Simulation summary

Experiment gives Cd0.4Zn0.6Te (alloy, zinc blende, F-43m) an optical gap of 1.7 eV (film, direct; thermally evaporated, annealed at 400 C in Ar, UV-VIS-NIR spectroscopy). Within DFT-HSE06, Cu_Cd (site 2 of 2) in ordered Cd0.4Zn0.6Te in Cm (1 out of 6) is found to have a theoretical width of the largest electronic gap close to E_F of 1.735 eV and a theoretical energy gap between occupied and unoccupied states of 0.000 eV.
Fe_Si in orthorhombic SiS2 in Ibam (1 out of 16) was studied in DSH (remark: doubtful), where its theoretical width of the largest electronic gap close to E_F equals 3.053 eV.
Neutral S_Te (site 2 of 3) in Zn6SSe2Te3 in Cm (supercell of 24 atoms) was studied in DFT (LDA), where its theoretical width of the largest electronic gap close to E_F equals 0.312 eV and its theoretical energy gap between occupied and unoccupied states equals 0.312 eV.
As measured, undoped Bi4Ge3O12 (eulytite, I-43d) has a band gap of 4.1 eV (298 K, approximate). Within B1WC, As substituting for Bi in Bi4Ge3O12 in I-43d (1 in 8) is found to have a theoretical width of the largest electronic gap close to E_F of 4.902 eV and a theoretical energy gap between occupied and unoccupied states of 4.902 eV.
Cd5ZnS2Te4 in P1 was studied in r²SCAN+D4, where its theoretical width of the largest electronic gap close to E_F equals 0.990 eV and its theoretical energy gap between occupied and unoccupied states equals 0.990 eV.
Within RS-DDH, Ba2Nb2O7 in P21 is found to have a theoretical width of the largest electronic gap close to E_F of 4.811 eV and a theoretical energy gap between occupied and unoccupied states of 4.811 eV.
ordered In0.5Ga0.5P0.75As0.25 in Pm was studied in DFT-r2SCAN, where its theoretical width of the largest electronic gap close to E_F equals 0.857 eV and its theoretical energy gap between occupied and unoccupied states equals 0.857 eV.
Within rVV10, neutral V_S (site 2 of 3) in Hf2SnS3Se3 in P3m1 (supercell of 63 atoms) is found to have a theoretical width of the largest electronic gap close to E_F of 0.255 eV and a theoretical energy gap between occupied and unoccupied states of 0.255 eV.
Within TASK, CsAuS in Cmcm is found to have a theoretical width of the largest electronic gap close to E_F of 3.210 eV and a theoretical energy gap between occupied and unoccupied states of 3.210 eV.
Pb_Mg in EuMg2H6 in P4/mmm (1 out of 8) was studied in HISS (remark: doubtful), where its theoretical width of the largest electronic gap close to E_F equals 1.844 eV, its theoretical energy gap between occupied and unoccupied states equals 1.844 eV, its total magnetic moment per cell equals 28 Bohr magnetons and its highest spin moment of any atom equals 6.846 Bohr magnetons.
Within DFT-HSE06, a neutral Mn interstitial in TlMnAsI6 in P312 (27-atom cell) is found to have a theoretical width of the largest electronic gap close to E_F of 1.918 eV, a theoretical energy gap between occupied and unoccupied states of 1.918 eV, a total magnetic moment per cell of 20 Bohr magnetons and a highest spin moment of any atom of 4.683 Bohr magnetons.
Ga substituting for Hg (site 2 of 2) in MgCdHgS3 in P3m1 (1 in 6) was studied in revPBE0 (remark: doubtful: the k-mesh, or the interpolation on it, may be too coarse), where its theoretical width of the largest electronic gap close to E_F equals 0.756 eV, its total magnetic moment per cell equals 0.000 Bohr magnetons and its highest spin moment of any atom equals 0.000 Bohr magnetons.
Within DFT-HSE06, SO3 in P21/c is found to have a theoretical width of the largest electronic gap close to E_F of 7.489 eV and a theoretical energy gap between occupied and unoccupied states of 7.489 eV.
Bi4As2Se3 in P-3m1 was studied in HSE06+D3(BJ), where its theoretical width of the largest electronic gap close to E_F equals 0.660 eV and its theoretical energy gap between occupied and unoccupied states equals 0.660 eV.
Within optB88-vdW, Sn_Sb (site 2 of 2) in SbS2 in C2/m (1 out of 12) is found to have a theoretical width of the largest electronic gap close to E_F of 0.918 eV and a theoretical energy gap between occupied and unoccupied states of 0.000 eV.
Within PBEsol+D3(BJ), La2H2Cl3I in P3m1 is found to have a theoretical width of the largest electronic gap close to E_F of 3.105 eV and a theoretical energy gap between occupied and unoccupied states of 3.105 eV.